DFT results

Crystal, Space group, System, Theory, Calculated gap between filled and empty levels [eV], Net spin moment of the cell [μB]
SnF4, I4/mmm, "O substituting for F (1-fold site), under +0.8% of biaxial strain in the (001) plane, 5% O", HSE06+D3(BJ), 3.188, 1